When a CrRu5Al4(110) slab (P4/mmm, #123) (6.3 Å slab) is calculated with r2SCAN meta-GGA (remark: doubtful), the density of electronic states g(E) within roughly 0.2 eV on either side of the Fermi level is 0.918 states/eV per atom, the near-E_F spin polarization is 30.99 % and the highest spin moment of any atom is 2.840 Bohr magnetons.